- Mo3ReS4Se4 in Pmm2, No. 25, neutral interstitial H atom, 24-atom host supercell: r2SCAN+D3(BJ) density of electronic states g(E) within roughly 0.4 eV on either side of the Fermi level 0.407 states/eV per atom
- ordered TaPtSe2.5Te1.5 in P3m1, No. 156, neutral interstitial Li atom, 36-atom host supercell: SOGGA density of electronic states g(E) within roughly 0.4 eV on either side of the Fermi level 0.408 states/eV per atom
- magnesium lead sulfide Mg3Pb4S7 in R-3m, No. 166, neutral missing S atom (site 4 of 4), 42-atom host supercell: GGA-PBEsol density of electronic states g(E) within roughly 0.4 eV on either side of the Fermi level 0.126 states/eV per atom
- iron lead germanide Fe3Pb2Ge in P-6m2, No. 187: v2-sregTM density of electronic states g(E) within roughly 0.4 eV on either side of the Fermi level 0.620 states/eV per atom, spin polarization ratio near the Fermi energy -6.90 %, highest spin magnetic moment among all atomic sites 2.223 Bohr magnetons
- hafnium niobium telluride HfNbTe4 in P-3m1, No. 164, neutral Hf-on-Nb antisite defect, 24-atom host supercell: LDA density of electronic states g(E) within roughly 0.4 eV on either side of the Fermi level 0.477 states/eV per atom
- spinel Mg2VO4, Fe-for-vanadium substitution, 1 out of 4: optB88-vdW density of electronic states g(E) within roughly 0.4 eV on either side of the Fermi level 0.368 states/eV per atom, spin polarization ratio near the Fermi energy 45.69 %, net spin magnetization integrated over the cell 7.053 Bohr magnetons, highest spin magnetic moment among all atomic sites 3.891 Bohr magnetons
- Ta-Nb-Mo compound Ta4NbMo3 in Pmmm, No. 47: TM density of electronic states g(E) within roughly 0.4 eV on either side of the Fermi level 0.959 states/eV per atom
- La-Pd-Zn-Sn compound La2Pd2ZnSn in Pmc21, No. 26: HSE density of electronic states g(E) within roughly 0.4 eV on either side of the Fermi level 0.462 states/eV per atom, energy of mixing ΔE_mix (reference states: LaPdZn and LaPdSn, both in space group Pnma) 12.94 meV per atom
- Pd-Ag-Al compound Pd3Ag2Al in C2/m, No. 12: r²SCAN density of electronic states g(E) within roughly 0.4 eV on either side of the Fermi level 0.251 states/eV per atom
- hafnium titanium niobium oxide Hf3Ti2NbO10 in Cm, No. 8: vdW-DF2 density of electronic states g(E) within roughly 0.4 eV on either side of the Fermi level 0.286 states/eV per atom, spin polarization ratio near the Fermi energy 42.53 %, highest spin magnetic moment among all atomic sites 1.137 Bohr magnetons
- Cu2GeTe3 (copper germanium telluride) in P1, No. 1, neutral missing Ge atom (site 1 of 4), 24-atom host supercell: GGA-PBEsol density of electronic states g(E) within roughly 0.4 eV on either side of the Fermi level 0.457 states/eV per atom
- barium lanthanum titanium oxide BaLaTi2O6 in P4/mmm, No. 123, neutral missing O atom (site 2 of 3), 30-atom host supercell: r²SCAN density of electronic states g(E) within roughly 0.4 eV on either side of the Fermi level 0.329 states/eV per atom